DFT results

cubic BiK3O3 (No. 198), cadmium dopant on a bismuth site, 1 in 4 by PBE+D3(BJ) → net spin moment of the cell 1 μB, largest spin moment on one atom 0.279 μB
orthorhombic Ga2AlN3 (No. 44), neutral gallium-site vacancy, 30-atom cell, from the pure elements by SevenNet-0+D3(BJ) (machine-learned potential) → formation energy 8.04 eV
monoclinic Al2GaIn2P5 (No. 8), neutral phosphorus-site vacancy (next to 2 Al and 2 Ga), 30-atom cell by vdW-DF-cx (remark: doubtful) → net spin moment of the cell 0.279 μB, largest spin moment on one atom 0.055 μB
orthorhombic Al2InMgSi2 (No. 31), (100) surface, 7.9 Å film by PBE+D2 (remark: doubtful: it includes the strain energy of another functional's geometry) → surface energy 0.99 J/m²
rhombohedral In3Sc4N7 (No. 166) by GGA-PBE → formation energy -0.95 eV per atom
rhombohedral AlInZnO4 (No. 160), neutral antisite indium on the aluminum sublattice, 49-atom cell, from the pure elements by GGA-PBEsol (remark: doubtful: it includes the strain energy of another functional's geometry) → formation energy 3.62 eV
orthorhombic TaCrO4 (No. 65), (100) surface, 13.0 Å film by PET-OMat-S (machine-learned potential) → surface energy 1.82 J/m²
monoclinic MoTaSe4 (No. 8), sheet, 1 layer by LDA (remark: doubtful: it includes the strain energy of another functional's geometry) → formation energy -0.71 eV per atom
monoclinic Al3Cu4 (No. 12) by EAM (force field) → lowest optical phonon at the zone centre (negative if imaginary) 108.8 cm⁻¹
w-AlN, neutral nitrogen self-interstitial, under -0.5% of biaxial strain in the (0001) plane, 36-atom cell by GGA-PBEsol → net spin moment of the cell 1 μB, largest spin moment on one atom 0.399 μB
monoclinic NbSeSBr2 (No. 8) by GW (G0W0@PBEsol) → computed band gap 1.84 eV
CuPt-ordered Ga2PAs, tellurium dopant on an arsenic site, 1 in 7 by r²SCAN (remark: doubtful: it includes the strain energy of another functional's geometry) → substitution energy 1.44 eV
monoclinic SnGeSi (No. 12), (001) surface, 16.0 Å film, hydrogen-capped by GGA-PBE → electron affinity 3.78 eV
NaSnP (P63mc) by GGA-PBE (remark: doubtful: it includes the strain energy of another functional's geometry) → formation energy -0.30 eV per atom
Ta2Si (Fm-3m), neutral Si vacancy, 24-atom cell, Si-rich by PET-OMAD-S (machine-learned potential) → formation energy 2.40 eV
rhombohedral SnGe (No. 166), (0001) surface, 14.4 Å film, hydrogen-capped by r²SCAN (remark: doubtful: the gap is so narrow that the bands may be crossed or inverted) → computed smallest direct gap 0.106 eV